First-principles data

When B2MgSe4 in I-4 is calculated with HSEsol, the theoretical band gap is 3.41 eV. When TlInSe2 in C2/c is calculated with r2SCAN+rVV10, the net moment is 0.00 μB per atom. When Mg2SbN3 in C2/m is calculated with DD-r2SCANH with spin-orbit coupling, the theoretical band gap is 3.99 eV. When InSbSnTe in R3m is calculated with r2SCAN+rVV10, the theoretical band gap is 0.00 eV. We ran DFT (r2SCAN) on Ag6Ga7O14 in R-3 and found that its bulk modulus is 142 GPa. We ran DFT (r2SCAN) on Au3Ir4PtTi8Zn2 in Amm2 and found that its density is 12.11 g/cm³, its energy above competing phases is 68 meV/atom, its cohesive energy is 5.38 eV/atom and its states at Fermi level is 0.62 per eV per atom. When Fe2MnSiTi2 in Cmcm is calculated with DFT (r2SCAN), the net moment is 0.64 μB per atom. When Co2Si2Y in I4/mmm is calculated with DFT (r2SCAN), the density is 6.05 g/cm³, the energy above competing phases is -96 meV/atom, the cohesive energy is 5.34 eV/atom and the states at Fermi level is 0.42 per eV per atom.